{"formula": "AgBr7Cs2", "sg": "I4/mmm", "case": "at the lattice parameters of Rb2AgBr7", "xc": "HSE06 hybrid DFT", "calculated E_gap [eV]": 1.31}
{"formula": "Fe3Sn2", "sg": "R-3m", "case": "at 1.5 GPa", "xc": "GGA-PBEsol", "cell volume per atom [Å³ per atom]": 15.3}
{"formula": "Fe5Ni6Sn", "sg": "C2/m", "xc": "GGA-PBEsol", "formation energy [eV/atom]": -0.04}
{"formula": "cubic perovskite O3SnSr", "case": "(111) in-plane biaxial strain of -1.5%", "xc": "r2SCAN meta-GGA", "calculated E_gap [eV]": 2.38, "measured": "unstrained O3SnSr (perovskite, Pnma): optical gap 4.06 eV"}
{"formula": "Cd2FeHgTe4", "sg": "Pmm2", "case": "[010] axis strained uniaxially by +0.75%", "xc": "HSE06 hybrid DFT", "max. atomic spin moment ms [μB]": 3.635, "E_strained − E_unstrained [meV atom⁻¹]": 0.253, "axial stress under uniaxial loading (tensile positive) [GPa]": 0.321}
{"formula": "AsC2V4Zn", "sg": "P-6m2", "case": "[11-20] axis strained uniaxially by +1.5%", "xc": "HSE12s", "calculated E_gap [eV]": 0.00}
{"formula": "PoS2Sn6Te3", "sg": "C2/m", "xc": "PET-MAD-S 1.6 (machine-learned potential)", "cell volume per atom [Å³ per atom]": 30.7}
{"formula": "V2Fe3Al", "sg": "P4/mmm", "xc": "WC", "cell volume per atom [Å³ per atom]": 11.5}
{"formula": "Ag2Se3Ti", "sg": "Cmc2_1", "xc": "r2SCAN meta-GGA", "remark": "doubtful: it includes the strain energy of another functional's geometry", "formation energy [eV/atom]": -0.62}
{"formula": "Mn7Ga", "sg": "I4/mmm", "xc": "AM05+SOC", "total magnetic moment per atom [μB/atom]": 0.30}
{"formula": "Al2MgPd5", "sg": "I4/mmm", "xc": "PET-MAD-S 1.6 (machine-learned potential)", "cell volume per atom [Å³ per atom]": 14.8}
{"formula": "GaGeMo3Nb3", "sg": "R3", "xc": "HISS", "cell volume per atom [Å³ per atom]": 15.7}